## conversion of H2O* + O* to 2 OH* on the Al-terminated Al3Ti(110) slab
RPBE//rev-vdW-DF2 results
activation barrier from the separately adsorbed reactants: 0.25 eV

## monoclinic HfO2 (P21/c), Mg migration by the interstitial mechanism, path: the lowest for long-range travel within one plane, charge +2
r²SCAN results
remark: not checked against measurements
migration barrier: 2.74 eV

## clean Si(100)-p(2×2) surface with asymmetric dimers, surface Si atom (bonded to 3 Si, and to F of the adsorbate; 0.5 Å below the adsorbate-free surface's top heavy atom) beside intact adsorbed SiMe3F, surface coverage 0.85 nm⁻²
r2SCAN+rVV10 results
remark: at best metastable, as a reacted form is lower
shortest bond length Si-Si: 2.35 Å
longest bond length Si-Si: 2.40 Å
bond length Si-F (to the adsorbate): 1.96 Å

## an O vacancy with added F near the interface of amorphous SiO2 on amorphous InGaZnO4 (model 2), 2.1 Å into the amorphous InGaZnO4 from interface 2
r²SCAN results
remark: one site in one model; a lower structure may be missing; not checked against measurements
binding energy (positive if bound) relative to a free F atom (Fermi level at the VBM of amorphous InGaZnO4): 3.10 eV
binding energy (positive if bound) relative to a free F atom (Fermi level at mid-gap of amorphous InGaZnO4): 3.85 eV
binding energy (positive if bound) relative to a free F atom (Fermi level at the CBM of amorphous InGaZnO4): 4.61 eV

## product complex of the gas-phase reaction SiCl3(CH2CH2CH3) + Si(OH)(NH2)3 → Si(NH2)3(OSiCl2(CH2CH2CH3)) + HCl, singlet; second reactant: a molecular model of a silanol on nitride; surface modeled: silicon nitride
ωB97X-D3(BJ) results
Si-Cl distance (bond that the reaction breaks): 4.50 Å
Si-Cl Mayer bond order (bond that the reaction breaks): 0.00
H-O distance (bond that the reaction breaks): 3.28 Å
H-O Mayer bond order (bond that the reaction breaks): 0.00
Si-O distance (bond that the reaction forms): 1.61 Å
Si-O Mayer bond order (bond that the reaction forms): 1.23

## Ca-Si co-doped wurtzite Al0.67Sc0.33N with 2.08% Ca and 2.08% Si on the cation sites, zero pressure, one Al30Sc16SiCaN48 SQS, single-domain state
PBEsol results
remark: not checked against measurements
elastic constant C11: 288 GPa
elastic constant C12: 144 GPa
elastic constant C13: 131 GPa
elastic constant C33: 185 GPa
elastic constant C44: 94 GPa

## H interstitial in amorphous Ga2O3, 180-atom model no. 8
HSE06 (relaxed in HSE06) results
remark: a learned potential made the glass; the activation energy is too high, to judge by measurements
long-range migration barrier from the deepest site (charge +1): 1.29 eV

## gas-phase dissociative ionization e⁻ + Hf(MeCp)2Me(OMe) → Hf(MeCp)2Me + OCH3⁺ (rearranged) + 2 e⁻
r2SCAN-D4//ωB97X-D3(BJ) results
remark: not checked against measurements
thermochemical threshold energy at 0 K: 11.87 eV

## surface step TaF5* + H* ⟶ TaF4* + HF* on TaSi2(10-12) terminated by Si
harmonic transition-state theory on r2SCAN+rVV10//rev-vdW-DF2 results
remark: the same calculation in rev-vdW-DF2 missed its lab check on barriers; the barrier may be too low, as DFT didn't follow the whole path
log10 of the forward rate constant in s⁻¹ (200 °C, per site at unit coverages): -6.5
log10 of the forward rate constant in s⁻¹ (300 °C, per site at unit coverages): -3.1
log10 of the forward rate constant in s⁻¹ (400 °C, per site at unit coverages): -0.7
log10 of the backward rate constant in s⁻¹ (300 °C, per site at unit coverages): 6.0

## 4H-SiC(0001), with one OH on each top Si atom, ordered monolayer of the silanetriol C8H20O3Si (O-H* + R-Si(OH)3 → O-Si(OH)2R* + H2O, R = octyl), Γ = 4.07 molecules nm⁻², 1/cell
BEEF-vdW on rev-vdW-DF2 geometries results
remark: this kind of calculation missed its lab check; on the hexagonally stacked one of this polytype's two terraces; such changes were mostly too negative; the silanes aren't cross-linked
change in work function on coating (the step in the vacuum level, with no band bending): 0.40 eV

## Rh on Ni's site in amorphous Ni50Ta50, mean over sites
r²SCAN results
remark: not checked against measurements; a learned potential made the glass; only 2 sites gave a value; sites were chosen for an easy hop of the host's atom
binding energy to a neighbouring Ni vacancy (positive if they attract): 0.23 eV
barrier to hop into a neighbouring Ni vacancy: 1.51 eV

## splitting of adsorbed CH3CH2CH2C into adsorbed CH3CH2CHC and one hydrogen adatom on the silicon-terminated (10-11) plane of hexagonal MoSi2
RPBE//rev-vdW-DF2 results
remark: not checked against measurements
reaction energy (each species adsorbed separately): -0.03 eV

## beta-Si3N4 (P63/m), Ta on Si's site, charge 0, spin 1/2, about Cs symmetry, nucleus: Si with 4 N at 1.69 to 1.74 Å, 3.04 Å from the atom with the most spin, mean of 2 alike
HSE06 results
net spin on the atom (in its Voronoi cell): 0.012 electrons
net s spin on the atom (in its PAW sphere): 0.005 electrons
net p spin on the atom (in its PAW sphere): 0.007 electrons
net d spin on the atom (in its PAW sphere): 0.001 electrons

## CrB-type VB (Cmcm)
r2SCAN with spin–orbit coupling results
remark: not checked against measurements
product ρλ of resistivity and mean free path (constant mean free path, along a): 18.1 ×10⁻¹⁶ Ω m²
product ρλ of resistivity and mean free path (constant mean free path, along b): 12.0 ×10⁻¹⁶ Ω m²
product ρλ of resistivity and mean free path (constant mean free path, along c): 11.9 ×10⁻¹⁶ Ω m²
product ρλ of resistivity and mean free path (constant mean free path, averaged over directions): 13.5 ×10⁻¹⁶ Ω m²

## O vacancy near the amorphous ZrO2/amorphous Al2O3 interface, 5.6 Å into a-ZrO2 from interface 2, 3 Zr neighbors (EF = E_VBM of a-ZrO2, μ set by O2 molecules)
r²SCAN results
remark: one site in one model; a nearby site is lower; a lower state of another sort isn't counted; the defect moves or rebonds away from this site; includes a wider rearrangement of the stack; not converged with the cell's size; a lower structure may be missing; not checked against measurements
formation energy (charge +2): 0.98 eV

## Zn/O co-substituted wurtzite GaN (4.17% of cation sites Zn, 4.17% of anion sites O), zero pressure, one Ga46Zn2N46O2 SQS, single-domain state
r2SCAN+rVV10 results
remark: not checked against measurements
elastic constant C11: 354 GPa
elastic constant C12: 135 GPa
elastic constant C13: 99 GPa
elastic constant C33: 393 GPa
elastic constant C44: 93 GPa

## layered hexagonal (held flat) GaN with Hf on 12.5% of the cation sites and compensating vacancies on 4.17% of the cation sites, stress-free, one quasi-random Ga40Hf6N48 cell
r2SCAN+rVV10 results
remark: not checked against measurements
energy relative to the wurtzite phase: 305.2 meV per formula unit

## Mo(PF3)6 (g) + 18 CH3CH(CH3)OH (g) = Mo (s) + 18 CH3C(CH3)O (g) + 6 PH3 (g) + 18 HF (g)
r2SCAN+rVV10//rev-vdW-DF2 results
remark: this method missed its lab check, putting depositions too far uphill
electronic reaction energy: 28.17 eV
reaction free energy with each gas at 1 bar (200 °C): 6.83 eV
reaction free energy with each gas at 1 bar (300 °C): 3.07 eV
reaction free energy with each gas at 1 bar (400 °C): -0.69 eV

## gas-phase dissociation 2-C4F8⁺ → CF3CFCFCF2⁺ + F, parent molecule: (E)-octafluoro-2-butene
ωB97M-V//ωB97X-D3(BJ) results
remark: not checked against measurements
dissociation energy at 0 K: 2.51 eV

## glassy InGaZnO4, Zn atom (bonded to 4 O; 2.33 Å from the defect) at interstitial H (charge -1; as H on metal; nearest metals Ga at 1.8 Å, In at 2.0 Å, Zn at 2.3 Å, Ga at 2.9 Å and In at 3.2 Å)
HSE06 on r2SCAN geometries results
remark: such values missed their lab check; a learned potential made the glass; usually not the lowest form at this charge; includes a lasting rearrangement of the glass
quadrupole coupling C_Q of ⁶⁷Zn: -18.0 MHz

## dehydrated a-SiO2 surface carrying free OH groups (1.4 per nm²) alongside strained, exposed Si atoms, N atom (bonded to 2 C and Hf, and to Si of the surface) of intact adsorbed Hf(NEtMe)4, surface coverage 0.69 nm⁻²
HSE06 ΔSCF on r2SCAN+rVV10 geometries results
remark: not checked against measurements; one small patch, and a learned potential made the glass; the surface is metastable, as it has a lower form; at best metastable, as a reacted form is lower
core-level N 1s binding-energy shift (relative to N bonded to 2 C and Hf in gaseous Hf(NEtMe)4): 2.12 eV

## single Co atom on freestanding 1H-WSe2 monolayer with one Se vacancy in the top Se layer, adatom site after deposition from below
r2SCAN+rVV10 results
Bader charge of Co: 0.48 e
Hirshfeld moment of Co: 1.68 μB
net spin moment: 1 μB
shortest Co-Se distance: 2.25 Å
shortest Co-W distance: 2.64 Å

## SiMe3(NHSiMe3) adsorbed on hydroxylated α-Al2O3(0001), with 15.3 bridging OH per nm², molecular adsorption, coverage 0.73 nm⁻²
rev-vdW-DF2//r2SCAN+rVV10 results
remark: not checked against measurements
adsorption energy (negative if bound): -0.69 eV

## rutile GeO2 (P4_2/mnm), interstitial F atom (F_i)
HSE06 results
remark: the guest may have taken a host atom's site; this charge state isn't settled
distance from the F atom to its nearest neighbour, Ge (charge +2): 2.01 Å

## aqueous conversion of [Co(C4H5O6)(H2O)4]⁺ (octahedral, quartet, ligand bound by 1 alcohol OH and 1 carboxyl O, protonated at alcohol O, carboxyl O and coordinated alcohol O) to [Co(C4H5O6)(H2O)3]⁺ (octahedral, quartet, ligand bound by 2 alcohol OH and 1 carboxyl O, protonated at carboxyl O and coordinated alcohol O ×2), balanced by liquid water; ligand, in any protonation state: L-tartrate
ωB97M-V/SMD//B3LYP-D4 with no outer waters results
remark: not checked against measurements
standard Gibbs energy change at 25 °C: 7.0 kJ/mol

## B2 CdLu, at the r2SCAN equilibrium geometry
r²SCAN results
product ρλ of resistivity and mean free path (constant mean free path): 12.1 ×10⁻¹⁶ Ω m²

## solid Ga(C7H13N)Cl2H (C7H13N has SMILES C1CN2CCC1CC2), molecular crystal, space group Pbcm, 4 formula units per primitive cell
PBE0-D4//rev-vdW-DF2 results
remark: the same calculation in rev-vdW-DF2 missed its lab check on differences between like compounds
static sublimation energy (no vibrations): 106.6 kJ/mol
sublimation enthalpy at 298 K: 101.9 kJ/mol
D4 dispersion part of the static sublimation energy: 90.8 kJ/mol

## gas-phase reaction TaCl4(dmae) → TaCl4 + dmae, dmae: 2-dimethylaminoethoxo
a collision-limit estimate on ωB97M(2)//PBE0-D3(BJ) results
remark: not checked against measurements
log10 of an upper bound on the high-pressure rate constant in s⁻¹ (200 °C): -32.5
log10 of an upper bound on the high-pressure rate constant in s⁻¹ (300 °C): -23.1
log10 of an upper bound on the high-pressure rate constant in s⁻¹ (400 °C): -16.6

## free pair of neutral gallium and zirconium atoms, lowest-energy electronic solution found, vs. two non-interacting atoms
scalar-relativistic CCSD(T) results
remark: not checked against measurements
interaction energy (2 Å apart): 1.054 eV
interaction energy (2.2 Å apart): -0.384 eV
interaction energy (2.4 Å apart): -1.166 eV

## H atom elimination from RuH(PF3)4 upon gas-phase electron capture to leave the Ru(PF3)4⁻ anion
ωB97M-V//ωB97X-D3(BJ) results
remark: not checked against measurements
thermochemical threshold energy at 0 K: -0.11 eV

## monoclinic ZrO2 (P21/c), εxx = εyy = -3% referred to the polar phase's (101) plane, this phase's own lowest-energy orientation
r2SCAN+rVV10 results
remark: not checked against measurements; the monoclinic phase is strongly distorted
shortest edge of the pseudocubic cell: 4.909 Å
middle edge of the pseudocubic cell: 5.229 Å
longest edge of the pseudocubic cell: 5.479 Å

## amorphous In-Ga-Zn oxide (In:Ga:Zn = 5:1:6), O atom (bonded to 2 In and 2 Zn; 3.20 Å from the defect) at an O vacancy (charge +2; the missing O was bonded to 1 In and 3 Zn; nearest metals Zn at 2.0 Å, In at 2.3 Å, Zn at 2.4 Å, Zn at 2.5 Å and In at 3.6 Å)
r²SCAN results
remark: not checked against measurements; a learned potential made the glass; without the cell's charged background, about 0.2 eV higher per unit of positive charge; with the core hole its sign may differ
initial-state O 1s binding-energy shift (relative to its element's mean in the defect-free film): 0.07 eV
initial-state O 1s binding-energy shift (relative to the same atom without the defect): 0.22 eV